Simulation summary

DFT-r2SCAN gives TaV2Ir (P42/mmc) a number of electrons in occupied 5d states per Ta atom of 4.1, an occupied Ta 5d band center relative to the Fermi level of -2.81 eV, a number of electrons in occupied 3d states per V atom of 3.9, an occupied V 3d band center relative to the Fermi level of -1.84 eV, a number of electrons in occupied 5d states per Ir atom of 7.8 and an occupied Ir 5d band center relative to the Fermi level of -3.91 eV.

r²SCAN+rVV10 predicts that BaCoSb2 (Cmcm) has a number of electrons in occupied 5p states per Ba atom of 6.0, an occupied Ba 5p band center relative to the Fermi level of -13.61 eV, a number of electrons in occupied 3d states per Co atom of 8.0, an occupied Co 3d band center relative to the Fermi level of -1.73 eV, a number of electrons in occupied 5s states per Sb atom of 1.7 and an occupied Sb 5s band center relative to the Fermi level of -9.51 eV.

DFT-r2SCAN gives Ir2TiY2 (C2/c) a number of electrons in occupied 4d states per Y atom of 2.0, an occupied Y 4d band center relative to the Fermi level of -2.45 eV, a number of electrons in occupied 3d states per Ti atom of 2.8, an occupied Ti 3d band center relative to the Fermi level of -2.17 eV, a number of electrons in occupied 5d states per Ir atom of 8.0 and an occupied Ir 5d band center relative to the Fermi level of -3.11 eV.

r²SCAN+rVV10 predicts that FSe4Tc3 (P-1) has a number of electrons in occupied 4d states per Tc atom of 5.7, a band center ε_4d − E_VBM of occupied Tc states of -3.14 eV, a number of electrons in occupied 4p states per Se atom of 4.2, a band center ε_4p − E_VBM of occupied Se states of -3.15 eV, a number of electrons in occupied 2p states per F atom of 5.6 and a band center ε_2p − E_VBM of occupied F states of -4.09 eV.

r²SCAN+rVV10 gives GePuS3Tl (P21/m) a number of electrons in occupied 4s states per Ge atom of 1.6, a band center ε_4s − E_VBM of occupied Ge states of -7.63 eV, a number of electrons in occupied 4p states per Ge atom of 2.1, a number of electrons in occupied 3p states per S atom of 4.5 and a band center ε_3p − E_VBM of occupied S states of -3.15 eV.

DFT-r2SCAN predicts that K2Al2Si3O10 (Fdd2) has a number of electrons in occupied 2p states per O atom of 5.2 and a band center ε_2p − E_VBM of occupied O states of -2.27 eV.

DFT-r2SCAN gives Zr8MoSn2 (Immm) a number of electrons in occupied 5p states per Sn atom of 3.1 and an occupied Sn 5p band center relative to the Fermi level of -2.87 eV.

DFT-r2SCAN predicts that creedite (Ca3Al2(SO4)(OH)2F8·2H2O) has a number of electrons in occupied 2p states per O atom of 5.0, a band center ε_2p − E_VBM of occupied O states of -2.72 eV, a number of electrons in occupied 2p states per F atom of 5.7 and a band center ε_2p − E_VBM of occupied F states of -3.06 eV.

DFT-r2SCAN predicts that Cu7Nb6 (R-3m) has a number of electrons in occupied 4d states per Nb atom of 4.4, an occupied Nb 4d band center relative to the Fermi level of -2.00 eV, a number of electrons in occupied 3d states per Cu atom of 9.6 and an occupied Cu 3d band center relative to the Fermi level of -3.31 eV.

DFT-r2SCAN predicts that YPdCuSi2 (I-4m2) has a number of electrons in occupied 3p states per Si atom of 3.1 and an occupied Si 3p band center relative to the Fermi level of -3.60 eV.

r²SCAN+rVV10 predicts that C7H3AsF8N4S3 (P-1) has a number of electrons in occupied 4p states per As atom of 0.9, a band center ε_4p − E_VBM of occupied As states of -7.42 eV, a number of electrons in occupied 2p states per N atom of 3.4, a band center ε_2p − E_VBM of occupied N states of -3.99 eV, a number of electrons in occupied 3p states per S atom of 2.7 and a band center ε_3p − E_VBM of occupied S states of -4.83 eV.

DFT-r2SCAN predicts that Cu3SbS3 (P21/c) has a number of electrons in occupied 3d states per Cu atom of 9.8, a band center ε_3d − E_VBM of occupied Cu states of -2.24 eV, a number of electrons in occupied 5s states per Sb atom of 1.8, a band center ε_5s − E_VBM of occupied Sb states of -9.03 eV, a number of electrons in occupied 5p states per Sb atom of 2.5 and a number of electrons in occupied 3p states per S atom of 4.8.

DFT-r2SCAN predicts that K3AgMo2O8 (P-3m1) has a number of electrons in occupied 3p states per K atom of 6.0, a band center ε_3p − E_VBM of occupied K states of -12.35 eV, a number of electrons in occupied 4d states per Ag atom of 9.9, a band center ε_4d − E_VBM of occupied Ag states of -1.08 eV, a number of electrons in occupied 4d states per Mo atom of 3.5 and a band center ε_4d − E_VBM of occupied Mo states of -4.47 eV.

DFT-r2SCAN predicts that Ca2O3Rh (Immm) has a number of electrons in occupied 4d states per Rh atom of 7.6, an occupied Rh 4d band center relative to the Fermi level of -2.64 eV, a number of electrons in occupied 2p states per O atom of 5.2 and an occupied O 2p band center relative to the Fermi level of -3.99 eV.

DFT-r2SCAN predicts that CeO2TeY (I4mm) has a number of electrons in occupied 2p states per O atom of 4.8, a band center ε_2p − E_VBM of occupied O states of -5.02 eV, a number of electrons in occupied 5s states per Te atom of 1.7, a band center ε_5s − E_VBM of occupied Te states of -11.48 eV, a number of electrons in occupied 5p states per Te atom of 4.7 and a band center ε_5p − E_VBM of occupied Te states of -2.96 eV.

DFT-r2SCAN predicts that In2N2NbTi3 (P3m1) has a number of electrons in occupied 5p states per In atom of 2.3, an occupied In 5p band center relative to the Fermi level of -3.43 eV, a number of electrons in occupied 2p states per N atom of 4.1 and an occupied N 2p band center relative to the Fermi level of -5.92 eV.

DFT-r2SCAN gives BaCa2LaAu (P4/mmm) a number of electrons in occupied 5d states per Au atom of 9.6 and an occupied Au 5d band center relative to the Fermi level of -5.29 eV.

r²SCAN+U gives Na2NiO4Rh (P2/m) a number of electrons in occupied 3d states per Ni atom of 8.2, an occupied Ni 3d band center relative to the Fermi level of -3.35 eV, a number of electrons in occupied 4d states per Rh atom of 7.1, an occupied Rh 4d band center relative to the Fermi level of -3.08 eV, a number of electrons in occupied 2p states per O atom of 5.1 and an occupied O 2p band center relative to the Fermi level of -3.73 eV.

r²SCAN+rVV10 predicts that Ba2NSnZn (P21/m) has a number of electrons in occupied 5p states per Sn atom of 3.8, an occupied Sn 5p band center relative to the Fermi level of -1.09 eV, a number of electrons in occupied 2p states per N atom of 4.7 and an occupied N 2p band center relative to the Fermi level of -1.65 eV.

DFT-r2SCAN predicts that B3Ba3GaO9 (R-3) has a number of electrons in occupied 5p states per Ba atom of 5.9, a band center ε_5p − E_VBM of occupied Ba states of -10.50 eV, a number of electrons in occupied 4s states per Ga atom of 0.5, a band center ε_4s − E_VBM of occupied Ga states of -6.48 eV, a number of electrons in occupied 4p states per Ga atom of 0.8 and a band center ε_4p − E_VBM of occupied Ga states of -4.57 eV.

DFT-r2SCAN predicts that Cu2AuSi (Pmmm) has a number of electrons in occupied 3d states per Cu atom of 9.7, an occupied Cu 3d band center relative to the Fermi level of -3.30 eV, a number of electrons in occupied 5d states per Au atom of 9.7, an occupied Au 5d band center relative to the Fermi level of -5.35 eV, a number of electrons in occupied 3p states per Si atom of 3.1 and an occupied Si 3p band center relative to the Fermi level of -4.65 eV.

DFT-r2SCAN gives Ca3EuO12Ti4 (Pm) a number of electrons in occupied 5d states per Eu atom of 1.0, an occupied Eu 5d band center relative to the Fermi level of -5.38 eV, a number of electrons in occupied 4f states per Eu atom of 6.6, an occupied Eu 4f band center relative to the Fermi level of -0.29 eV, a number of electrons in occupied 3d states per Ti atom of 2.0 and an occupied Ti 3d band center relative to the Fermi level of -5.83 eV.

DFT-r2SCAN gives PSc3 (Cmcm) a number of electrons in occupied 3d states per Sc atom of 1.9, an occupied Sc 3d band center relative to the Fermi level of -1.43 eV, a number of electrons in occupied 3p states per P atom of 4.1 and an occupied P 3p band center relative to the Fermi level of -3.80 eV.

DFT-r2SCAN gives Ag2ScAsSe4 (Imma) a number of electrons in occupied 4d states per Ag atom of 9.9, a band center ε_4d − E_VBM of occupied Ag states of -3.86 eV, a number of electrons in occupied 3d states per Sc atom of 1.6, a number of electrons in occupied 4s states per As atom of 1.9, a band center ε_4s − E_VBM of occupied As states of -10.72 eV and a number of electrons in occupied 4p states per As atom of 2.7.

DFT-r2SCAN gives AsPdS (Pca21) a number of electrons in occupied 3p states per S atom of 4.5 and an occupied S 3p band center relative to the Fermi level of -4.36 eV.

DFT-r2SCAN gives Re2Yb (P63/mmc) a number of electrons in occupied 5d states per Yb atom of 2.2, an occupied Yb 5d band center relative to the Fermi level of -2.47 eV, a number of electrons in occupied 4f states per Yb atom of 13.5, an occupied Yb 4f band center relative to the Fermi level of -0.51 eV, a number of electrons in occupied 5d states per Re atom of 5.9 and an occupied Re 5d band center relative to the Fermi level of -2.62 eV.

r²SCAN+rVV10 predicts that Cl6Hg2In2Zr (C2/m) has a number of electrons in occupied 3p states per Cl atom of 5.4 and a band center ε_3p − E_VBM of occupied Cl states of -3.69 eV.

DFT-r2SCAN predicts that AlCr8Ta3 (P3m1) has a number of electrons in occupied 5d states per Ta atom of 3.9, an occupied Ta 5d band center relative to the Fermi level of -2.31 eV, a number of electrons in occupied 3d states per Cr atom of 5.2, an occupied Cr 3d band center relative to the Fermi level of -1.98 eV, a number of electrons in occupied 3p states per Al atom of 2.4 and an occupied Al 3p band center relative to the Fermi level of -3.28 eV.

DFT-r2SCAN gives Eu2TiO5 (Pnma) a number of electrons in occupied 5d states per Eu atom of 1.1, a band center ε_5d − E_VBM of occupied Eu states of -3.15 eV, a number of electrons in occupied 4f states per Eu atom of 6.2, a band center ε_4f − E_VBM of occupied Eu states of -1.08 eV, a number of electrons in occupied 3d states per Ti atom of 2.0 and a band center ε_3d − E_VBM of occupied Ti states of -3.70 eV.

DFT-r2SCAN predicts that RhSb5Zr10 (I422) has a number of electrons in occupied 5p states per Sb atom of 3.6 and an occupied Sb 5p band center relative to the Fermi level of -3.73 eV.

DFT-r2SCAN predicts that Pd15Sn4Zr (P4/mmm) has a number of electrons in occupied 4d states per Zr atom of 2.7, an occupied Zr 4d band center relative to the Fermi level of -3.24 eV, a number of electrons in occupied 4d states per Pd atom of 9.3, an occupied Pd 4d band center relative to the Fermi level of -2.99 eV, a number of electrons in occupied 5s states per Sn atom of 1.4 and an occupied Sn 5s band center relative to the Fermi level of -7.72 eV.

r²SCAN+rVV10 gives C7H11N3O5 (P21) a number of electrons in occupied 2p states per N atom of 3.6 and a band center ε_2p − E_VBM of occupied N states of -5.91 eV.